Calculated properties

MoNi [Pmma] | DFT (r2SCAN) | volume 12.9 Å³ per atom
Cs2MgSn3O8 [R-3m] | DFT (r2SCAN) | net magnetic moment 0.00 μB per atom
Sr2MnO3F [P4/nmm] | DFT (r2SCAN) | theoretical band gap 0.94 eV
AuAsTe [Pca21] | optB88-vdW | formation energy -0.02 eV per atom
Heusler Au2ZrIn [Fm-3m] | DFT (r2SCAN) | bulk modulus 139 GPa
Mn2ScMoO6 [R3] | r2SCAN+U | net magnetic moment 0.10 μB per atom
CsYHgSe3 [Cmcm] | hybrid DFT (HSE06) | theoretical least direct gap 2.36 eV [experimental value: band gap = 2.54 eV (orthorhombic, single crystal, (001) face, measured on (001) crystal face)]
YHfO3F [Fd-3m] | r2SCANh | net magnetic moment 0.00 μB per atom
Ag2PbCu2Pd2O8 [Fmmm] | DFT (r2SCAN) (remark: the magnetic order is undecided) | net magnetic moment 0.05 μB per atom
AuV2F3 [I4/mmm] | r2SCAN+U | net magnetic moment 0.00 μB per atom
LaZnSn [P-6m2] | DFT (r2SCAN) | theoretical band gap 0.00 eV
Gd2PdCd [Fm-3m] | DFT (PBE) | largest atomic moment 7.03 μB | magnetisation 0.00 T | size of the spin polarisation at Fermi level 0.0 % | lead of parallel spins over the best other order -20 meV per magnetic atom
Tl3ScF6 [P4/mnc] | DFT (r2SCAN) | formation energy -2.85 eV per atom
TmAu4 [I4/m] | DFT (PBE) | density 16.62 g/cm³ | energy above competing phases -25 meV/atom | states at Fermi level 0.30 per eV per atom
Ra2Ba2SbI5 [Immm] | r2SCAN+rVV10 | formation energy -1.86 eV per atom
Li2Co3F12 [P1] | r2SCAN+U (remark: the magnetic order is undecided) | largest atomic moment 3.09 μB | magnetisation 0.07 T | lead of parallel spins over the best other order -40 meV per magnetic atom